Formula  Symmetry  Functional  Volume [Å³ per atom]
SrSiTeO6  P312  DFT-r2SCAN  12.8